Computed values

monoclinic TiO₂ in P2₁/c, monoclinic, constrained to the HfO₂ lattice; PBE0; theoretical smallest direct gap 4.913 eV; vs expt.: unstrained TiO2 (anatase, I41/amd): smallest direct gap 3.5 eV
monoclinic W₂MoSi₆ in C2/m, monoclinic, [100] axis strained by +1.5%, remaining dimensions unchanged; PBEsol; density of states within about 0.2 eV of the Fermi level 0.096 states/eV per atom; energy relative to the unstrained cell 4.777 meV/atom; uniaxial stress, positive in tension 7.615 GPa
trigonal CaAl₂Si₂ in P3̄m1, trigonal; PBE; density of states within about 0.2 eV of the Fermi level 0.133 states/eV per atom
rhombohedral Li₂ZrWO₆ in R3, rhombohedral, (0001) plane strained biaxially by -0.5%; HSE06@PBE; theoretical smallest direct gap 5.121 eV